DFT results

r2SCAN+rVV10 predicts that the (010) surface of NbRu2NiAl2 (Amm2) (8.4 Å film) has a surface formation energy of 2.42 J/m².
EAM (force field) predicts that a (101)-oriented Ti3Fe2Al surface (P4/mmm, #123) (5.6 Å thick film) has a surface formation energy of 1.56 J/m².
HSE06 gives a (110)-oriented Ag2PbBr4 surface (C2/m, #12) (12.7 Å thick film) (remark: doubtful: it includes the strain energy of another functional's geometry) a surface formation energy of 0.15 J/m².
PBEsol gives a (110)-oriented TaPtCuZn surface (F-43m, #216) (8.7 Å thick film) a surface formation energy of 2.10 J/m².
LDA predicts that the (11-20) surface of InAl3As3Sb (P3m1) (10.4 Å film) (remark: doubtful: it includes the strain energy of another functional's geometry) has a surface formation energy of 0.67 J/m².
HSE06 gives a (11-20)-oriented BaLa2Pt surface (R-3m, #166) (6.3 Å thick film) (remark: doubtful: it includes the strain energy of another functional's geometry) a surface formation energy of 0.64 J/m².
HSE06 gives a (11-20)-oriented YSc2Pd4Zn surface (R-3m, #166) (6.8 Å thick film) (remark: doubtful: it includes the strain energy of another functional's geometry) a surface formation energy of 1.17 J/m².
r2SCAN+D3(BJ) gives a (110)-oriented AuBiO2 surface (P21/m, #11) (9.2 Å thick film) a surface formation energy of 1.04 J/m².